formula	system	functional	remark	result
F-43m InSb host with magnesium incorporated at 3.12% of the indium lattice positions (4.5×10²⁰ cm⁻³)	periodically arranged neutral impurities, cell dimensions from r2SCAN+rVV10 for the undoped crystal, no spin-orbit interaction	HSE06 on r²SCAN geometries	not checked against measurements	hole Fermi energy (Ev − EF) with the acceptors replaced by host atoms and their holes compensated by jellium 0.205 eV
rock-salt MgO with 2 Sc for Mg and 2 N for O in 16 formula units	lowest arrangement found, stress-free, space group Fmmm, pseudocubic axes a ≤ b ≤ c	DFT-LDA	not checked against measurements	length of lattice vector a 4.205 Å; b-axis lattice constant 4.219 Å; cell parameter along the c axis 4.219 Å; cell volume per formula unit 18.71 Å^3; maximum lattice angle deviation from 90° 0.2 deg